Compound & Symmetry & Case & Theory & Remark & Frequency of resonant phonon scattering [THz] \\
\hline
4H-SiC & - & carbon-site iridium, 4H, C(k) site, q = +1 & HSE06 (partly with r2SCAN force constants) + T-matrix & not checked against measurements; the defect's scattering is probably a little low; a weak resonance can come from the cell's size; from a small supercell, whose images affect the defect strongly & 1.9 \\
wurtzite AlN & P63mc & Cl on N's site, neutral, Cl relaxed off the site & r2SCAN + T-matrix & not checked against measurements; the change in the bonds probably reaches beyond the atoms calculated & 3.3 \\
diamond (C) & - & substitutional scandium impurity, net charge -1 e & HSE06 (partly with r2SCAN force constants) + T-matrix & not checked against measurements; from a small supercell, whose images affect the defect strongly & 4.6 \\
Si & - & substitutional platinum impurity, defect charge +1, spin magnetic moment 1 μB & r2SCAN + T-matrix & not checked against measurements; leaves out scattering by the defect's spin or reorientation; rough, as its electronic state depends on the k-points & 1.8 \\